1. monoclinic Ca$_3$WO$_6$(10$\bar{1}$) on cubic MgAl$_2$O$_4$(110): r2SCAN+rVV10 work of separation per unit area 2.46 J/m^2, minimum atom–atom distance between film and substrate 1.85 Å, interface dipole potential step ΔV -0.91 eV
2. orthorhombic NiGe(101) on cubic NdMg$_2$(110): r2SCAN+rVV10 work of separation per unit area 2.54 J/m^2, minimum atom–atom distance between film and substrate 2.47 Å, contact potential difference (CPD) 1.36 eV
3. cubic Li(110) on monoclinic ZrO$_2$(110): r2SCAN+rVV10 (remark: this method failed a lab check: work of separation) work of separation per unit area 1.34 J/m^2
4. tetragonal CuBSe$_2$(103) on orthorhombic Sr$_2$PdO$_3$(001): r2SCAN+rVV10 work of separation per unit area 0.65 J/m^2, minimum atom–atom distance between film and substrate 1.91 Å, interface dipole potential step ΔV 1.55 eV
5. tetragonal MgSiAs$_2$(110) on tetragonal MgGeP$_2$(110): r2SCAN+rVV10 work of separation per unit interface area 1.81 J/m^2, d$_{min}$ across the interface 2.24 Å, interfacial dipole shift 0.02 eV
6. F-43m AlSb(111)B on R-3m Bi4Te3(10-14): r2SCAN+rVV10 work of separation per unit area 0.78 J/m^2, minimum atom–atom distance between film and substrate 2.61 Å, interface dipole potential step ΔV 0.28 eV
7. Ni(001) on LiF(110) (rock salt structure): r2SCAN+rVV10 (remark: this method failed a lab check: a work of adhesion's change between two substrates) interface separation energy 0.74 J/m^2, W$_{ad}$ (capped at 2γ_metal) 0.74 J/m^2, contact angle 138 deg
8. cubic LaRh$_2$(111) on cubic NiAl(111): r2SCAN+rVV10 work of separation per unit area 3.30 J/m^2, minimum atom–atom distance between film and substrate 2.30 Å, contact potential difference (CPD) -1.20 eV
9. tetragonal CoSn$_2$(100) on orthorhombic SrBi$_2$Ta$_2$O$_9$(110): r2SCAN+rVV10 (remark: this method failed a lab check: work of separation) work of separation per unit area 0.67 J/m^2
10. F-43m ZnSe(110) on P63/mmc WSe2(0001): r2SCAN+rVV10 work of separation per unit area 0.24 J/m^2, minimum atom–atom distance between film and substrate 3.52 Å, interface dipole potential step ΔV 0.07 eV
11. orthorhombic GeS(001) on monoclinic LiTa$_3$O$_8$(110): r2SCAN+rVV10 work of separation per unit area 0.31 J/m^2, minimum atom–atom distance between film and substrate 2.10 Å, interface dipole potential step ΔV 1.00 eV
12. trigonal NiTe₂(0001)/cubic Rb₂PtCl₆(111) interface: r2SCAN+rVV10 (remark: this method failed a lab check: work of separation) work of separation per unit area 0.27 J/m^2
13. film of AgMg(110) on HfO$_2$(101) (tetragonal zirconia structure): r2SCAN+rVV10 (remark: this method failed a lab check: a work of adhesion's change between two substrates) interface separation energy 0.96 J/m^2, W$_{ad}$ (capped at 2γ_metal) 0.96 J/m^2, contact angle 97 deg
14. cubic InSb(110) on orthorhombic ZrGeTe$_4$(010): r2SCAN+rVV10 work of separation per unit area 0.18 J/m^2, minimum atom–atom distance between film and substrate 2.80 Å, interface dipole potential step ΔV -0.62 eV
15. P63mc GaN(10-10) on Cmcm MgTi2O5(110): r2SCAN+rVV10 work of separation per unit area 1.77 J/m^2, minimum atom–atom distance between film and substrate 1.92 Å, interface dipole potential step ΔV 0.05 eV
16. Pnma Sr2Ge(001) on R-3m Ba2NF(10-14): r2SCAN+rVV10 work of separation per unit area 0.61 J/m^2, minimum atom–atom distance between film and substrate 2.53 Å, interface dipole potential step ΔV 1.33 eV
17. monoclinic CuAl(10$\bar{1}$) on tetragonal TiH$_2$(101): r2SCAN+rVV10 work of separation per unit area 1.89 J/m^2, minimum atom–atom distance between film and substrate 1.66 Å, contact potential difference (CPD) 0.32 eV
18. cubic ErNiSb(100) on cubic BaS(100): r2SCAN+rVV10 work of separation per unit area 1.37 J/m^2, minimum atom–atom distance between film and substrate 2.52 Å, interface dipole potential step ΔV 1.94 eV
19. I-42d AgAlS2(110) on I-42d ZnGeP2(110): r2SCAN+rVV10 work of separation per unit interface area 1.58 J/m^2, d$_{min}$ across the interface 2.30 Å, interfacial dipole shift 0.05 eV
20. I4/mcm Ir3Si(001) on Fm-3m NaI(100): r2SCAN+rVV10 (remark: this method failed a lab check: work of separation) work of separation per unit area 0.79 J/m^2
21. P-3m1 Ta2C(0001) on I4/mmm Mn3Ga(001): r2SCAN+rVV10 work of separation per unit area 4.95 J/m^2, minimum atom–atom distance between film and substrate 2.65 Å, contact potential difference (CPD) 0.76 eV
22. CrPSe$_4$ bilayer: r2SCAN+rVV10 (remark: this method failed a lab check: work of separation) separation energy per unit area 0.271 J/m^2
23. cubic PdCu$_3$(100) on triclinic HfZrO$_4$(001) [baddeleyite (001)]: r2SCAN+rVV10 (remark: this method failed a lab check: work of separation) work of separation per unit area 1.44 J/m^2
24. cubic TiW(110) [bcc (110)] on orthorhombic ZrGe$_2$(010): r2SCAN+rVV10 work of separation per unit area 4.06 J/m^2, minimum atom–atom distance between film and substrate 2.52 Å, contact potential difference (CPD) -0.66 eV
25. cubic Li$_2$AgSb(110) on monoclinic SrAl$_4$O$_7$(001): r2SCAN+rVV10 work of separation per unit area 1.40 J/m^2, minimum atom–atom distance between film and substrate 1.77 Å, interface dipole potential step ΔV -0.24 eV
26. cubic Co$_3$O$_4$(100) on cubic BaO(100): r2SCAN+rVV10 work of separation per unit area 2.07 J/m^2, minimum atom–atom distance between film and substrate 1.82 Å, interface dipole potential step ΔV 2.21 eV
27. hexagonal Ti$_2$AlN(0001) on rhombohedral B$_6$As(01$\bar{1}$2): r2SCAN+rVV10 (remark: this method failed a lab check: work of separation) work of separation per unit area 4.88 J/m^2
28. tetragonal Cu$_2$ZnSnSe$_4$(100) on rhombohedral SrCN$_2$(01$\bar{1}$2): r2SCAN+rVV10 work of separation per unit area 0.22 J/m^2, minimum atom–atom distance between film and substrate 2.86 Å, interface dipole potential step ΔV 0.53 eV
29. F-43m InSb(110) on F-43m GaP(110): r2SCAN+rVV10 work of separation per unit area 0.87 J/m^2, minimum atom–atom distance between film and substrate 2.51 Å, interface dipole potential step ΔV -0.62 eV
30. tetragonal Ba$_4$As$_2$O(001) on cubic MgSe(100): r2SCAN+rVV10 work of separation per unit area 0.50 J/m^2, minimum atom–atom distance between film and substrate 2.59 Å, interface dipole potential step ΔV -1.12 eV
31. hexagonal Hf$_5$Ge$_3$(10$\bar{1}$0) on cubic ScAl$_3$(110): r2SCAN+rVV10 work of separation per unit area 3.11 J/m^2, minimum atom–atom distance between film and substrate 2.55 Å, contact potential difference (CPD) -0.25 eV
32. tetragonal Sr$_3$SiO$_5$(110) on cubic Rb$_2$Se(111): r2SCAN+rVV10 work of separation per unit area 0.94 J/m^2, minimum atom–atom distance between film and substrate 2.66 Å, interface dipole potential step ΔV -0.40 eV